Computed values

PBEsol on HSE06 geometries gives substitutional Si on the Al site adjacent to substitutional C on the N site in 2H-AlN (charge +1, spin 1/2, about Cs symmetry, nucleus: Al with 4 N at 1.88 to 1.94 Å, 2.95 Å from the atom with the most spin) (remark: the sign means little, as η is near 1) a quadrupole coupling constant C_Q(²⁷Al) of 3.36 MHz.